Simulation summary

When the Ru monomer on Cu(111) with a quarter of the first-layer atoms replaced by In is calculated with r2SCAN+rVV10 (remark: functionals disagree on its spin; the added element's arrangement is assumed), the energy change when the adatom swaps with a surface atom is -0.841 eV.
We ran r2SCAN+rVV10 on the Ru monomer on Mo(110) with a quarter of the first-layer atoms replaced by Zn (remark: the added element's arrangement is assumed) and found that its energy change when the adatom swaps with a surface atom is -0.779 eV.
We ran r2SCAN+rVV10 on a single Ni adatom on the W(100) surface (remark: the slab's magnetism may be an artefact) and found that its energy change when the adatom swaps with a surface atom is 0.698 eV.
When the Ru monomer on Co(0001) with a quarter of the first-layer atoms replaced by Ge is calculated with RPBE (remark: functionals disagree on its spin; the added element's arrangement is assumed), the energy change when the adatom swaps with a surface atom is -1.474 eV.